First-principles data

rev-vdW-DF2 gives the reaction Si3H8* → SiH3SiH2* + SiH3* on Si-terminated CoSi2(111) precovered with 2.7 Me-amd per nm² (1.49 nm² cell, Me-amd: N,N'-dimethylacetamidinate) (remark: this method missed its lab check on clean surfaces' barriers; the layer rearranges into a higher form than its reference, and a lower one may exist; the layer has a lower arrangement that the search missed; the barrier may be too high, as the path starts above the reactants' lowest state) an activation energy of the reverse reaction from the separately adsorbed products of 2.59 eV.